wz-ZnO:Na,Al with 16.7% Na and 16.7% Al as percentages of all cation sites, zero stress, one Zn32Na8Al8O48 SQS supercell, best unconstrained minimum-energy path found for switching 48 f.u. by LDA (remark: not checked against measurements) → ferroelectric switching energy barrier 39.9 meV per formula unit
ZrO2:(In,Ta) in the polar Pca2₁ phase, on 12.5% and 12.5% of cation sites respectively, zero stress, one Zr24In4Ta4O64 SQS supercell, best unconstrained minimum-energy path found for switching 32 f.u. by PBEsol (remark: not checked against measurements) → ferroelectric switching energy barrier 36.2 meV per formula unit
polar orthorhombic (Pca21) HfO2 with Si on 3.12% of the cation sites, stress-free, one quasi-random Hf31SiO64 cell, lowest unconstrained path found for polarization reversal in 32 formula units by LDA (remark: not checked against measurements) → ferroelectric switching energy barrier 35.0 meV per formula unit
polar orthorhombic (Pca21) ZrO2 with Ba on 3.12% of the cation sites and compensating vacancies on 1.56% of the O sites, (001) film at +1% biaxial strain, one quasi-random Zr31BaO63 cell, uniform polarization reversal with the polar and spacer layers swapping roles by PBEsol (remark: not checked against measurements) → ferroelectric switching energy barrier 31.9 meV per formula unit, energy difference between the reversed and initial states at fixed dopant positions 22.3 meV per formula unit, switched charge density along c divided by two (P_s) 45.7 μC/cm2
wz-GaN:Mg,Nb with 33.3% Mg and 16.7% Nb as percentages of all cation sites, stress-free, one Ga24Mg16Nb8N48 SQS, homogeneous ferroelectric reversal along the path through the layered-hexagonal nonpolar reference by LDA (remark: not checked against measurements) → ferroelectric switching energy barrier 95.7 meV per formula unit, energy difference between the reversed and initial states at fixed dopant positions -8.0 meV per formula unit, switched charge density along c divided by two (P_s) 119.1 μC/cm2
wurtzite GaN alloyed with Sc at 33.3% of cation sites, with Sc filling contiguous (0001) planes in turn, free of stress, Ga32Sc16N48 per cell, coherent 180° polarization switching through the hexagonal layered form by LDA (remark: not checked against measurements) → ferroelectric switching energy barrier 210.8 meV per formula unit, energy difference between the reversed and initial states at fixed dopant positions -2.3 meV per formula unit
polar orthorhombic ZrO2 (space group 29) with cation-site Gd at 6.25% and compensating O vacancies on 1.56% of the O sublattice, film orientation (001), biaxial strain +2%, one Zr30Gd2O63 SQS, switching path: uniform, via Pbcm, oxygen through the cation planes by LDA (remark: not checked against measurements) → ferroelectric switching energy barrier 140.8 meV per formula unit, energy difference between the reversed and initial states at fixed dopant positions 12.9 meV per formula unit, switched charge density along c divided by two (P_s) 67.9 μC/cm2
polar orthorhombic HfO2 (space group 29) with a cation-site Ti fraction of 6.25%, (111) film with ε_xx = ε_yy = +1% in the film plane, one Hf30Ti2O64 SQS supercell, homogeneous reversal, former spacer layers carrying the polarization afterwards and former polar layers acting as spacers by PBEsol (remark: not checked against measurements) → ferroelectric switching energy barrier 59.1 meV per formula unit, energy difference between the reversed and initial states at fixed dopant positions 0.0 meV per formula unit, switched charge density along c divided by two (P_s) 51.0 μC/cm2
polar orthorhombic HfO2 (space group 29) with cation-site Mn at 3.12% and compensating O vacancies on 1.56% of the O sublattice, stress-free, one Hf31MnO63 SQS, homogeneous ferroelectric reversal along the tetragonal-mediated path by HSE06 on r²SCAN+rVV10 geometries (remark: not checked against measurements) → ferroelectric switching energy barrier 62.8 meV per formula unit
polar orthorhombic Hf0.5Zr0.5O2 (space group 29) with a cation-site Ge fraction of 6.25%, -1% biaxially strained (111) film, disorder represented by a single Hf15Zr15Ge2O64 SQS, concerted polarization flip along the tetragonal pathway by r2SCAN (remark: not checked against measurements; the tetragonal structure is distorted) → ferroelectric switching energy barrier 28.5 meV per formula unit, energy difference between the reversed and initial states at fixed dopant positions 5.1 meV per formula unit, switched charge density along c divided by two (P_s) 44.0 μC/cm2
polar orthorhombic HfO2 (space group 29) with cation-site Sr at 3.12% and compensating O vacancies on 1.56% of the O sublattice, zero stress, single Hf31SrO63 SQS, homogeneous polarization switching via Pbcm, O ions crossing the cation planes by r²SCAN+rVV10 (remark: not checked against measurements) → ferroelectric switching energy barrier 161.9 meV per formula unit, energy difference between the reversed and initial states at fixed dopant positions -0.1 meV per formula unit, switched charge density along c divided by two (P_s) 65.7 μC/cm2
wurtzite GaN with Sc on 12.5% of the cation sites, stress-free, one quasi-random Ga42Sc6N48 cell, lowest unconstrained path found for polarization reversal in 48 formula units by r2SCAN (remark: not checked against measurements) → ferroelectric switching energy barrier 100.4 meV per formula unit